Task: estimate the r2SCAN meta-GGA result for Ca26HgS27 [Fm-3m].
Answer: computed VBM–CBM gap 2.3 eV